We ran r²SCAN on Al3Ir2(013) surface (Immm, orthorhombic) and found that its work function is 4.44 eV. When Ag15Al16LiS24Se8(1-32) surface (P1, triclinic) is calculated with r²SCAN, the surface energy is 0.53 J/m².